## (001) B19 MoRh surface, 19.1 Å thick film
r2SCAN results
γ_surf: 2.3 J/m^2

## VWMoGe6 in Fmm2, (100) surface, 7.0 Å film
r2SCAN results
γ_surf: 1.7 J/m^2

## (10-10) Zn2Al7 surface in P-31m, 16.9 Å thick film
vdW-DF2 results
remark: doubtful: it includes the strain energy of another functional's geometry
γ_surf: 0.5 J/m^2

## (100) Ruddlesden-Popper barium orthostannate surface, 8.3 Å thick film
r2SCAN results
γ_surf: 0.9 J/m^2

## (100) Ba6Mg2In surface in Fmmm, 12.1 Å thick film
HSE06 results
remark: doubtful: it includes the strain energy of another functional's geometry
γ_surf: 0.4 J/m^2

## Ti6Sn2O in P-3m1, (0001) surface, 14.2 Å film
HSE06 results
remark: doubtful: it includes the strain energy of another functional's geometry
γ_surf: 2.0 J/m^2

## (010) BaMgS2 surface in Pmmn, 12.5 Å thick film
r2SCAN+D4+SOC results
remark: doubtful: it includes the strain energy of another functional's geometry
γ_surf: 0.6 J/m^2

## (100) TaNb2CrN2 surface in P4/nmm, 7.6 Å thick film
MACE-MPA-0 (machine-learned potential) results
γ_surf: 2.2 J/m^2

## AgInSe2 (silver indium diselenide) in Pna21, (100)-oriented surface, 11.0 Å thick film
PET-OMat-S+D3(BJ) (machine-learned potential) results
γ_surf: 0.4 J/m^2

## (110) Y3ZnGa2 surface in P4/mmm, 9.9 Å thick film
HSE06 results
remark: doubtful: it includes the strain energy of another functional's geometry
γ_surf: 1.1 J/m^2

## LiO2 (lithium superoxide) in Pbca, (001)-oriented surface, 7.4 Å thick film
vdW-DF3-opt1 results
remark: doubtful: it includes the strain energy of another functional's geometry
γ_surf: 0.5 J/m^2

## (001) Fe5C2 surface in C2/c, 7.3 Å thick film
r2SCAN results
remark: doubtful
γ_surf: 2.4 J/m^2

## (001) TaNb2W8 surface in C2/m, 20.6 Å thick film
PBEsol results
γ_surf: 3.8 J/m^2

## (110) Au2AgZn surface in P4/mmm, 10.4 Å thick film
WC results
remark: doubtful: it includes the strain energy of another functional's geometry
γ_surf: 1.3 J/m^2

## TiCuSb in I4/mmm, (001) surface, 6.7 Å film
LDA results
remark: doubtful: it includes the strain energy of another functional's geometry
γ_surf: 1.0 J/m^2

## (11-20) YAuSi surface in P-6m2, 4.3 Å thick film
SevenNet-0 (machine-learned potential) results
γ_surf: 1.2 J/m^2

## MgInBr3 in Pnma, (001) surface, 15.1 Å film
LDA results
remark: doubtful: it includes the strain energy of another functional's geometry
γ_surf: 0.2 J/m^2

## (11-20) ordered Ta1.5Nb0.5CN surface in P-6m2, 6.0 Å thick film
HSE06 results
remark: doubtful: it includes the strain energy of another functional's geometry
γ_surf: 3.0 J/m^2

## (010) Hf2WIrO8 surface in Cmm2, 10.2 Å thick film
r2SCAN-L results
remark: doubtful: it includes the strain energy of another functional's geometry
γ_surf: 0.8 J/m^2

## (100) ScZr2Au6 surface in C2/m, 8.6 Å thick film
SG4 results
remark: doubtful: it includes the strain energy of another functional's geometry
γ_surf: 2.0 J/m^2

## AgIn3 in P-6m2, (11-20) surface, 4.8 Å film
AM05 results
remark: doubtful: it includes the strain energy of another functional's geometry
γ_surf: 0.6 J/m^2

## (100) HfCo4Ge6 surface in I-42m, 9.2 Å thick film
HSE03 results
remark: doubtful: it includes the strain energy of another functional's geometry
γ_surf: 1.8 J/m^2

## (11-20) LaHfAu2Ga2 surface in P-6m2, 6.7 Å thick film
r2SCAN results
γ_surf: 1.4 J/m^2

## (100) Mn2ZrWO8 surface in Cmmm, 9.7 Å thick film
HISS results
remark: not the ground state; doubtful: it includes the strain energy of another functional's geometry
γ_surf: 1.6 J/m^2